Simulation summary

Ga2ZrI4Br2 (C2/m) by r²SCAN+rVV10 -> per-atom electron population of the occupied Br(4p) states 5.3, barycentre of the filled part of the Br 4p band referenced to the valence band edge Ev -2.29 eV
ordered Ta₀.₅Nb₀.₅Fe (P4/mmm) by r2SCAN -> unscreened plasma energy of the conduction electrons 5.39 eV, energy of the lowest plasmon mode 20.58 eV, absorptance averaged over the solar spectrum in the opaque limit 41 %, T_lum (film thickness 10 nm) 19 %, hyperbolic bandwidth 0.00 eV, avg. Im ε_inter for λ from 800 to 2500 nm 31
GaPt₄Sc₂Si (Amm2) by r2SCAN -> atomic volume 16 A^3/atom
FeSnF₆·6H₂O (R3̄) by HSE06 -> calculated energy band gap 2.6 eV
Ag₂SrTe₂ (C2/c) by r²SCAN+rVV10 -> electron effective mass me* at 11° to [101] 0.25 m_0, electron m* at 25° relative to the a axis 0.48 m_0, electron effective mass along [010] 0.66 m_0
PdO₂F₂ (P1̄) by r²SCAN+rVV10 -> hole DOS effective mass 8.2 m_0, effective density of states in the valence band at room temperature 5.9e+20 cm⁻³, energy separation ΔE to the next valence band 0.15 eV
AuCl₃ (P2₁/c) by r²SCAN+rVV10 -> per-atom electron population of the occupied Au(5d) states 9.0, barycentre of the filled part of the Au 5d band referenced to the valence band edge Ev -3.78 eV, per-atom electron population of the occupied Cl(3p) states 5.3, barycentre of the filled part of the Cl 3p band referenced to the valence band edge Ev -2.01 eV
MnTaMoO6 (P42nm) by r²SCAN+U -> average volume of manganese atoms by Bader partitioning 9.4 Å3, average volume of tantalum atoms by Bader partitioning 9.1 Å3, average volume of molybdenum atoms by Bader partitioning 9.5 Å3, average volume of oxygen atoms by Bader partitioning 12.7 Å3
In₅Zr₆Hf (P2/m) by r2SCAN -> single-crystal elastic constant C44 43.7 GPa, single-crystal elastic constant C55 25.7 GPa, single-crystal elastic constant C66 61.4 GPa, single-crystal elastic constant C15 -24.6 GPa, single-crystal elastic constant C25 10.7 GPa, single-crystal elastic constant C35 8.8 GPa
YScAl4 (F-43m) by r2SCAN -> interband imaginary permittivity ε″ at 3 eV 16, interband imaginary permittivity ε″ at 5 eV 8.8
ZnSc₆P₂S₃ (C2/m) by r2SCAN -> unscreened plasma energy of the conduction electrons 2.49 eV, lowest of the three principal unscreened plasma energies 2.19 eV, energy of the lowest plasmon mode 18.06 eV, −ε1/ε2 at 633 nm 0.15, absorptance averaged over the solar spectrum in the opaque limit 52 %, T_lum (film thickness 10 nm) 50 %
ZnPtMn (Imm2) by r2SCAN -> Mn-projected spin moment magnitude from a calculation with spin-orbit coupling 3.97 μ_B